Ti₃AlC in Pm3̄m, substitutional Mg impurity at the Al site, 1 out of 8; r2SCAN+SOC; ΔE_sub: 1.18 eV